Q: What does r2SCAN+rVV10 give for a (101̄7) slab of vanadium(III) bromide (R3̄)?
A: The surface energy per unit area is 0.21 J/m².

Q: What does DFT-r2SCAN give for Ni₆SnSi (P4/mmm)?
A: The bulk elastic modulus is 208 GPa.